## HfZrO₄ (hafnium zirconate) in Pc, substitutional carbon impurity at the oxygen site, O site, CN = 2 Hf + 2 Zr, ⟨d⟩ = 2.19 Å, M = 1 μB (q = -1) and 0 μB (q = -2)
DD-r2SCAN results
remark: one charge is never the lowest (negative U); such values missed their lab check
photon energy of vertical emission on electron capture at charge -1, if radiative: 1.89 eV
vertical optical transition energy for electron ionization at q = -2: 3.99 eV